NiAl (CsCl prototype), Σ5 (310)[001] symmetric tilt GB, Ag on Al site, substituting for Al 1.3 Å from the boundary plane, one solute atom per 0.78 nm² by DFT-r2SCAN (remark: not checked against measurements) => segregation energy from a substitutional site in bulk NiAl (negative if bound) -0.70 eV